Calculated properties

With LDA, we obtain for Zr2MgAl (space group Pmmm) an energy of formation of -0.21 eV/atom.
With r2SCAN, we obtain for ScRhZn₄ (space group F4̄3m) (under uniaxial strain of -1.2% in the [001] direction) (remark: without LO-TO splitting) a top optical phonon of 346 cm-1.
Calculations on HgMgSe2 (space group Pmc21) (+3.6% biaxial strain in the (001) plane) with LDA yield a lowest optical phonon at the zone centre (negative if imaginary) of 21.59 cm⁻¹.
Calculations on Na₂ZnSiS₂Se₂ (space group Fmm2) ((010) plane strained biaxially by -1.2%) with PBEsol yield a lowest optical phonon at the zone centre (negative if imaginary) of 57.68 cm⁻¹, a mean electronic relative permittivity of 4.827 and a long-wavelength refractive index (mean over directions) of 2.197.